Y/F co-substituted polar orthorhombic Hf0.5Zr0.5O2, Y at 12.5% of the cation sublattice and F at 6.25% of the anion sublattice, stress-free, one quasi-random Hf14Zr14Y4O60F4 cell by r2SCAN+rVV10 -> effective coordination number of Y 6.9, mean bond length around Y 2.257 Å, effective coordination number of Hf 6.7, mean bond length around Hf 2.132 Å, effective coordination number of Zr 6.6, mean bond length around Zr 2.145 Å